First-principles data

compound & space group & method & result \\
\hline
orthorhombic Ca$_{3}$Pt$_{4}$Zn$_{4}$ & No. 71 & r²SCAN & average Bader volume of Ca 13.0 Å3; average Bader volume of Pt 27.7 Å3; average Bader volume of Zn 14.7 Å3 \\
Sr2Cu3InGa4 & P-4m2 & r²SCAN & average Bader volume of Sr 18.6 Å3; average Bader volume of Cu 18.6 Å3; average Bader volume of In 23.4 Å3; average Bader volume of Ga 20.6 Å3 \\
ScIrAl5 & P4/mmm & r²SCAN & average Bader volume of Sc 11.6 Å3; average Bader volume of Ir 40.8 Å3; average Bader volume of Al 13.3 Å3 \\
rhombohedral ordered Rb$_{0.5}$Na$_{0.5}$BCl$_{4}$ & No. 166 & r2SCAN+rVV10 & average Bader volume of Rb 29.4 Å3; average Bader volume of Na 10.3 Å3; average Bader volume of B 2.4 Å3; average Bader volume of Cl 29.8 Å3 \\
tetragonal YZrPd$_{6}$ & No. 123 & r²SCAN & average Bader volume of Y 13.2 Å3; average Bader volume of Zr 12.5 Å3; average Bader volume of Pd 17.8 Å3 \\
orthorhombic TmNiSi$_{2}$ & No. 63 & r²SCAN & average Bader volume of Tm 14.6 Å3; average Bader volume of Ni 14.8 Å3; average Bader volume of Si 16.6 Å3 \\
tetragonal CaCrF$_{4}$ & No. 140 & r2SCAN+U & average Bader volume of Ca 11.2 Å3; average Bader volume of Cr 11.5 Å3; average Bader volume of F 13.8 Å3 \\
tetragonal Sc$_{3}$Pd$_{2}$ & No. 127 & r²SCAN & average Bader volume of Sc 13.5 Å3; average Bader volume of Pd 29.2 Å3 \\
monoclinic UNpBr$_{6}$ & No. 12 & r2SCAN+rVV10 & average Bader volume of U 22.6 Å3; average Bader volume of Np 22.0 Å3; average Bader volume of Br 40.2 Å3 \\
orthorhombic Cs$_{2}$SbF$_{5}$ & No. 63 & r²SCAN & average Bader volume of Cs 34.5 Å3; average Bader volume of Sb 20.2 Å3; average Bader volume of F 16.3 Å3 \\
monoclinic TaCoB & No. 11 & r²SCAN & average Bader volume of Ta 12.0 Å3; average Bader volume of Co 10.7 Å3; average Bader volume of B 9.8 Å3 \\
IrF6 & Pnma & r2SCAN+rVV10 & average Bader volume of Ir 9.8 Å3; average Bader volume of F 13.8 Å3 \\
orthorhombic La$_{2}$AgInSe$_{5}$ & No. 62 & r2SCAN+rVV10 & average Bader volume of Ag 20.0 Å3; average Bader volume of La 21.6 Å3; average Bader volume of In 17.0 Å3; average Bader volume of Se 29.4 Å3 \\
Fe3Ni6Zn & P21/m & r²SCAN & average Bader volume of Fe 10.5 Å3; average Bader volume of Ni 11.5 Å3; average Bader volume of Zn 11.0 Å3 \\
hexagonal Ni$_{2}$TaGa & No. 194 & r²SCAN & average Bader volume of Ni 13.0 Å3; average Bader volume of Ta 14.0 Å3; average Bader volume of Ga 13.0 Å3 \\
ZrSn2Cl8 & C2/m & r2SCAN+rVV10 & average Bader volume of Zr 11.8 Å3; average Bader volume of Sn 22.1 Å3; average Bader volume of Cl 30.8 Å3 \\